DFT results

[r²SCAN on HSE06 geometries] bixbyite In2O3 (Ia-3), interstitial O, charge +1, spin 1/2, about C1 symmetry: net spin magnetization summed over all In sites = -0.01 electrons, net spin magnetization summed over all O sites = 1.01 electrons
[PBEsol on HSE06 geometries] InP, In self-interstitial, net charge +2, spin state S = 1/2, defect symmetry ~Td: net spin magnetization summed over all In sites = 0.53 electrons, net spin magnetization summed over all P sites = 0.47 electrons